First-principles data

cubic Y$_2$O$_3$, Co$_{\mathrm{Y}}$ defect, charge +2, spin 3, on the Y site with 6 O at a mean 2.28 Å, about C1 symmetry, nucleus: O with 1 Co at 1.85 Å and 3 Y at 2.47 to 2.59 Å, 1.85 Å from the atom with the most spin by HSE (remark: a lower, rearranged state exists) -> oxygen-17 hyperfine interaction tensor eigenvalue closest to zero -8.88 MHz, intermediate-magnitude principal value of the ¹⁷O hyperfine tensor -11.7 MHz, ¹⁷O HFC principal value A$_{ii}$ (greatest in magnitude) -16.6 MHz, core spin-polarisation contribution to A$_{iso}$(¹⁷O) 9.87 MHz
In-Ga-Zn oxide (amorphous, 1:4:1 metal atomic ratio), Ga atom (bonded to 5 O; 3.78 Å from the defect) at interstitial H (charge -1; as H on metal; nearest metals Ga at 1.7 Å, Zn at 1.9 Å, Zn at 2.6 Å, Ga at 3.1 Å and Ga at 3.3 Å) by r²SCAN (remark: such values missed their lab check; a learned potential made the glass; usually not the lowest form at this charge) -> NQCC C_Q for Ga-71 15.7 MHz, asymmetry η$_Q$ of the quadrupole coupling tensor 0.29